Formula  Space group  System  Theory  Remark  ΔE_B(O 1s) w.r.t. perfect bulk (initial-state approx., 1 atom, 3.0 Å from defect center) [eV]  ΔE_B(O 1s) w.r.t. perfect bulk (initial-state approx., 1 atom, 3.1 Å from defect center) [eV]  ΔE_B(O 1s) w.r.t. perfect bulk (initial-state approx., 1 atom, 3.5 Å from defect center) [eV]  ΔE_B(O 1s) w.r.t. perfect bulk (initial-state approx., 1 atom, 3.6 Å from defect center) [eV]  ΔE_B(O 1s) w.r.t. perfect bulk (initial-state approx., 1 atom, 3.9 Å from defect center) [eV]  ΔE_B(O 1s) w.r.t. perfect bulk (initial-state approx., 1 atom, 4.0 Å from defect center) [eV]
HfZrO4 (HZO)  Pc  Sr dopant on a Hf site next to a Sr dopant on a Hf site, polar orthorhombic, layer-by-layer Hf/Zr ordering on (001), defect charge -2  DFT (r2SCAN)  such values missed their lab check  -0.77  -0.76  -0.14  -0.64  -0.61  -0.48